Computed values

| crystal | symmetry | case | theory | remark | result |
|---|---|---|---|---|---|
| 4H-zinc sulfide | - | S vacancy, site 2b at 1/3 2/3 0.44 | r2SCAN with HSE06 band edges | - | emission width at 300 K (hole capture at charge +1) 0.59 eV |
| B-niobium pentoxide | C2/c | In dopant on a Nb site | hybrid DFT (HSE06) | further charges may be stable | emission width at 300 K (electron capture at charge -1) 0.79 eV |
| α-zinc sulfate | - | interstitial Zn | r2SCAN with HSE06 band edges | further charges may be stable; By its imaginary polar vibration the perfect crystal would distort at 0 K, and these numbers are for the undistorted form | emission width at 300 K (hole capture at charge 0) 0.90 eV |
| monoclinic ScGa7N8 | Cm | C dopant on a N site, site 2a at 0.69 0 0.0 | hybrid DFT (HSE06) | further charges may be stable | emission width at 300 K (electron capture at charge 0) 0.48 eV |
| alpha-Ga4GeO8 | C2/m | Al dopant on a Ge site | r2SCAN with HSE06 band edges | - | emission width at 300 K (electron capture at charge 0) 0.69 eV |
| rhombohedral MgZnO2 | R-3m | O vacancy | r2SCAN with HSE06 band edges | further charges may be stable | emission width at 300 K (hole capture at charge +1) 0.61 eV |
| Ba2MgB6O12 | R-3 | Cr on Mg's site | r2SCAN with HSE06 band edges | further charges may be stable | emission width at 300 K (hole capture at charge 0) 0.92 eV |
| rutile MgF2 | P42/mnm | interstitial Cu | hybrid DFT (HSE06) | - | emission width at 300 K (electron capture at charge +2) 0.95 eV |
| orthorhombic BaLu2O4 | Pnma | Lu-on-Ba antisite | DD-RSH-CAM | further charges may be stable | emission width at 300 K (hole capture at charge 0) 0.65 eV |
| NaCuTiS3 | Pnma | Mn on Cu's site | r2SCAN with HSE06 band edges | further charges may be stable | emission width at 300 K (hole capture at charge 0) 0.33 eV |
| AgInGeTe4 | I-4 | In vacancy | r2SCAN+rVV10 with HSE06 band edges | further charges may be stable | emission width at 300 K (hole capture at charge -2) 0.34 eV |
| SrThBr6 | Pmma | Th on Sr's site | r2SCAN+rVV10 with HSE06 band edges | further charges may be stable | emission width at 300 K (hole capture at charge +1) 0.40 eV |
| cubic magnesium oxide | Fm-3m | N dopant on an O site | r2SCAN with HSE06 band edges | - | emission width at 300 K (electron capture at charge 0) 0.72 eV |
| orthorhombic AgBiSCl2 | Cmcm | Bi-on-Ag antisite | r2SCAN with HSE06 band edges | further charges may be stable | emission width at 300 K (hole capture at charge +1) 0.54 eV |
| ferroelectric orthorhombic hafnium oxide | - | Ru dopant on a Hf site | hybrid DFT (HSE06) | - | emission width at 300 K (electron capture at charge 0) 0.67 eV |
| orthorhombic calcium indium sulfide | Cccm | F dopant on a S site, site 8l at 0.21 0.93 0 | r2SCAN with HSE06 band edges | further charges may be stable | emission width at 300 K (hole capture at charge -1) 0.50 eV |